formula, theory, remark, result
interface of AlN with AlxGa1−xN (x = 0.625) on a (0001) GaN substrate, HSE06 with spin–orbit coupling, -, conduction band discontinuity ΔE_c (positive if higher in Al0.625Ga0.375N) -0.618 eV; calculated energy gap of AlN 5.080 eV; calculated energy gap of Al0.625Ga0.375N 4.310 eV
interface of InAs1−xSbx (x = 0.875) with InxGa1−xSb (x = 0.5625) on a (110) In0.5625Ga0.4375Sb substrate, HSE06 with spin–orbit coupling, a layer has next to no gap, conduction band discontinuity ΔE_c (positive if higher in In0.5625Ga0.4375Sb) 0.059 eV; calculated energy gap of In0.5625Ga0.4375Sb 0.176 eV
interface of LaGaO3 with PbTiO3 on a (001) SrTiO3 substrate, a dielectric-dependent hybrid with spin–orbit coupling, this method failed a lab check: barrier for electrons, conduction band discontinuity ΔE_c (positive if higher in PbTiO3) -2.190 eV
interface of Si1−xGex (x = 0.46875) with Si1−xSnx (x = 0.03125) on a (001) Si substrate, HSE06 with spin–orbit coupling, -, conduction band discontinuity ΔE_c (positive if higher in Si0.96875Sn0.03125) -0.177 eV; valence band discontinuity ΔE_v (positive if higher in Si0.53125Ge0.46875) 0.349 eV; calculated energy gap of Si0.53125Ge0.46875 0.799 eV; calculated energy gap of Si0.96875Sn0.03125 0.971 eV
AlAs0.125Sb0.875/GaP0.0625Sb0.9375 on GaSb(001), HSE06 with spin–orbit coupling, -, conduction band discontinuity ΔE_c (positive if higher in GaP0.0625Sb0.9375) -0.479 eV; valence band discontinuity ΔE_v (positive if higher in AlAs0.125Sb0.875) -0.500 eV; calculated energy gap of AlAs0.125Sb0.875 1.508 eV; calculated energy gap of GaP0.0625Sb0.9375 0.529 eV
interface of InxGa1−xP (x = 0.8125) with InxGa1−xAs (x = 0.3125) on a (001) InP substrate, HSE06 with spin–orbit coupling, -, conduction band discontinuity ΔE_c (positive if higher in In0.3125Ga0.6875As) -0.337 eV; valence band discontinuity ΔE_v (positive if higher in In0.8125Ga0.1875P) -0.442 eV; calculated energy gap of In0.8125Ga0.1875P 1.368 eV; calculated energy gap of In0.3125Ga0.6875As 0.589 eV
interface of β-Al1.25In0.25Ga0.5O3 with β-Ga2O3 on a (001) β-Al0.75In0.25GaO3 substrate, a dielectric-dependent hybrid with spin–orbit coupling, -, conduction band discontinuity ΔE_c (positive if higher in β-Ga2O3) -0.650 eV; calculated energy gap of β-Al1.25In0.25Ga0.5O3 5.922 eV; calculated energy gap of β-Ga2O3 5.039 eV
MgSe0.9375Te0.0625/CdS0.625Te0.375 on MgSe0.9375Te0.0625(110), HSE06 with spin–orbit coupling, -, conduction band discontinuity ΔE_c (positive if higher in CdS0.625Te0.375) -1.030 eV; valence band discontinuity ΔE_v (positive if higher in MgSe0.9375Te0.0625) -0.896 eV; calculated energy gap of MgSe0.9375Te0.0625 3.204 eV; calculated energy gap of CdS0.625Te0.375 1.278 eV